An O atom (of a hydroxyl; neighbours In at 2.09 Å (which has 5 O), Zn at 2.09 Å (4 O), In at 2.27 Å (6 O); H at 1.001 Å; 1.0 Å from the defect) at interstitial H (charge +1; as a hydroxyl; nearest metals In at 2.4 Å, In at 2.7 Å, Zn at 2.8 Å, Ga at 2.8 Å and In at 2.9 Å) in amorphous InGaZnO4 was studied in r2SCAN with half a core hole (remark: such values missed their lab check; a learned potential made the glass), where its defect-induced shift of the same atom's O K-edge onset equals 2.10 eV and its O K-edge XAS spectral centroid relative to that of the same atom in the absence of the defect equals 1.40 eV.